With rev-vdW-DF2//r2SCAN+rVV10, we obtain for the removal of one surface atom as CH(g) on initially bare diamond(100), with symmetric dimers (2×1), after adsorbing 15.8 H per nm² (1.01 nm² cell) (remark: not checked against measurements; an upper bound; r2SCAN+rVV10's magnetism here may be an artefact) a minimum removal energy over the sites sampled, any ligands coming from the surface of 10.80 eV.

With r2SCAN+rVV10, we obtain for the removal of one surface atom as SH(g) on monolayer MoS2, after adsorbing 5.7 H per nm² (1.40 nm² cell) (remark: not checked against measurements; an upper bound; this coverage is unstable against its neighbours, or a lower structure was missed) a minimum removal energy over the sites sampled, any ligands coming from the surface of 0.48 eV.

With rev-vdW-DF2//r2SCAN+rVV10, we obtain for the removal of one surface atom as RuO4(g) on initially bare Ru(10-10), after adsorbing 26.2 O per nm² (0.92 nm² cell) (remark: not checked against measurements; a rebuilt layer, which a real surface needn't reach; an upper bound; its electronic state is in doubt; r2SCAN+rVV10's magnetism here may be an artefact) a minimum removal energy over the sites sampled, any ligands coming from the surface of 5.88 eV.

Calculations on the removal of one surface atom as ZnF2(g) on reconstruction of the F-bearing fluorinated (10-10) face of hexagonal wurtzite ZnO, with 4.5 O removed per nm² and 2 F put in place of each (1.34 nm² surface cell) with rev-vdW-DF2//r2SCAN+rVV10 (remark: not checked against measurements; a rebuilt layer, which a real surface needn't reach; an upper bound) yield a minimum removal energy over the sites sampled, any ligands coming from the surface of 2.81 eV.

Calculations on the removal of one surface atom as AlI3(g) on I/Al(110) with 13.3 I atoms nm⁻² adsorbed on the originally clean surface (0.90 nm² surface cell) with RPBE//r2SCAN+rVV10 (remark: not checked against measurements; a rebuilt layer, which a real surface needn't reach; an upper bound) yield a minimum removal energy over the sites sampled, any ligands coming from the surface of -2.06 eV.

With RPBE//r2SCAN+rVV10, we obtain for the removal of one surface atom as AlF3(g) on clean RuAl(110) surface after uptake of 4.0 F atoms/nm² (1.00 nm² surface cell) (remark: not checked against measurements; a rebuilt layer, which a real surface needn't reach; an upper bound; r2SCAN+rVV10's magnetism here may be an artefact) a minimum removal energy over the sites sampled, any ligands coming from the surface of 1.12 eV.

Calculations on the removal of one surface atom as SiF4(g) on silicon (110) surface, fully hydrogen-terminated with one H per top Si atom, after adsorbing 4.8 HF per nm² (1.25 nm² surface cell) with HSE06//r2SCAN+rVV10 (remark: not checked against measurements; a rebuilt layer, which a real surface needn't reach; an upper bound) yield a minimum removal energy over the sites sampled, any ligands coming from the surface of 1.97 eV.

Calculations on the removal of one surface atom as GeF(g) on germanium (100) surface, initially bare with p(2×2) buckled dimers, after adsorption of 0.8 × 10¹⁴ HF molecules/cm² (1.28 nm² surface cell) with r2SCAN+rVV10 (remark: not checked against measurements; an upper bound) yield a minimum removal energy over the sites sampled, any ligands coming from the surface of 4.61 eV.

With RPBE//r2SCAN+rVV10, we obtain for the removal of one surface atom as CuBr(g) on Br/Cu(100) with 15.8 Br atoms nm⁻² adsorbed on the originally clean surface (1.01 nm² surface cell) (remark: not checked against measurements; a rebuilt layer, which a real surface needn't reach; an upper bound) a minimum removal energy over the sites sampled, any ligands coming from the surface of 1.20 eV.

With r2SCAN+rVV10, we obtain for the removal of one surface atom as Ag(g) on Cl/Ag(100) with 6.0 Cl atoms nm⁻² adsorbed on the originally clean surface (1.33 nm² surface cell) (remark: not checked against measurements; an upper bound) a minimum removal energy over the sites sampled, any ligands coming from the surface of 3.60 eV.

Calculations on the removal of one surface atom as TiF4(g) on clean TiN(100) surface after uptake of 16.8 F atoms/nm² (0.71 nm² surface cell) with rev-vdW-DF2//r2SCAN+rVV10 (remark: not checked against measurements; a rebuilt layer, which a real surface needn't reach; an upper bound; the slab may be too thin) yield a minimum removal energy over the sites sampled, any ligands coming from the surface of 4.48 eV.

Calculations on the removal of one surface atom as SiH(g) on H-terminated Si0.5Ge0.5(100)-(2×1) (one H per dimer atom) after adsorption of 19.6 O atoms/nm² (1.23 nm² surface cell) with rev-vdW-DF2//r2SCAN+rVV10 (remark: not checked against measurements; a rebuilt layer, which a real surface needn't reach; an upper bound; one random arrangement of the alloy) yield a minimum removal energy over the sites sampled, any ligands coming from the surface of 7.51 eV.

Calculations on the removal of one surface atom as SiCl4(g) on initially bare α-quartz SiO2(0001), closed by siloxane bridges, after adsorbing 2.8 HCl per nm² (1.44 nm² cell) with rev-vdW-DF2//r2SCAN+rVV10 (remark: not checked against measurements; a rebuilt layer, which a real surface needn't reach; an upper bound) yield a minimum removal energy over the sites sampled, any ligands coming from the surface of 5.69 eV.

With RPBE//r2SCAN+rVV10, we obtain for the removal of one surface atom as H2O(g) on hydroxyl-terminated monoclinic ZrO2(-111) with 4.5 bridging OH/nm², loaded with 1.5 HCl/nm² (1.33 nm² surface cell) (remark: not checked against measurements; a rebuilt layer, which a real surface needn't reach; an upper bound) a minimum removal energy over the sites sampled, any ligands coming from the surface of 0.74 eV.

With r2SCAN+rVV10, we obtain for the removal of one surface atom as H2O(g) on amorphous HfO2 with 6.7 OH per nm², after adsorbing 6.7 HCl per nm² (1.20 nm² cell) (remark: not checked against measurements; a rebuilt layer, which a real surface needn't reach; an upper bound; one patch of a glass that a learned potential made) a minimum removal energy over the sites sampled, any ligands coming from the surface of 0.69 eV.

With HSE06//r2SCAN+rVV10, we obtain for the removal of one surface atom as H2O(g) on previously adsorbate-free (110) face of rutile-structure SnO2 loaded with 1.6 HCl per square nanometer (1.29 nm² surface cell) (remark: not checked against measurements; an upper bound; sensitive to the slab's thickness) a minimum removal energy over the sites sampled, any ligands coming from the surface of 4.70 eV.

With rev-vdW-DF2//r2SCAN+rVV10, we obtain for the removal of one surface atom as SiCl4(g) on β-Si3N4(10-10) slab, initially clean, following replacement of nitrogen by chlorine (1.5 N nm⁻², 3 Cl for each) (1.32 nm² surface cell) (remark: not checked against measurements; a rebuilt layer, which a real surface needn't reach; an upper bound) a minimum removal energy over the sites sampled, any ligands coming from the surface of 8.74 eV.

With rev-vdW-DF2//r2SCAN+rVV10, we obtain for the removal of one surface atom as H2O(g) on HF-adsorbed anatase TiO2(101) (1.7 HF/nm², initially bare) (1.16 nm² surface cell) (remark: not checked against measurements; an upper bound) a minimum removal energy over the sites sampled, any ligands coming from the surface of 1.43 eV.

With RPBE//r2SCAN+rVV10, we obtain for the removal of one surface atom as AlF3(g) on fluorinated α-Al2O3(0001), with 15.3 bridging F per nm², after adsorbing 5.8 HF per nm² (1.37 nm² cell) (remark: not checked against measurements; a rebuilt layer, which a real surface needn't reach; an upper bound) a minimum removal energy over the sites sampled, any ligands coming from the surface of 1.72 eV.

With rev-vdW-DF2//r2SCAN+rVV10, we obtain for the removal of one surface atom as W(g) on initially bare W(110), after adsorbing 1.2 F per nm² (0.85 nm² cell) (remark: not checked against measurements; an upper bound) a minimum removal energy over the sites sampled, any ligands coming from the surface of 9.96 eV.

Calculations on the removal of one surface atom as GaCl3(g) on hydroxylated (010) face of beta-Ga2O3, bearing 5.8 terminal and 5.8 bridging OH per square nanometer, onto which 4.4 HCl per square nanometer have been adsorbed (1.37 nm² surface cell) with r2SCAN+rVV10 (remark: not checked against measurements; an upper bound) yield a minimum removal energy over the sites sampled, any ligands coming from the surface of 3.69 eV.

Calculations on the removal of one surface atom as InCl(g) on clean (110) surface of InP following HCl adsorption to a coverage of 2.0 molecules/nm² (1.47 nm² surface cell) with r2SCAN+rVV10 (remark: not checked against measurements; an upper bound) yield a minimum removal energy over the sites sampled, any ligands coming from the surface of 3.11 eV.